Crystal & Symmetry & Case & Method & Minimum He-Co distance [Å] & Separation of the helium atom from the closest ideal He-neighboring cobalt lattice site [Å] \\
\hline
Co & Fm$\bar{3}$m & He interstitial ($\mathrm{He_{i}}$), ferromagnetic, most stable site, He next to 4 Co & RPBE & 1.83 & 1.54 \\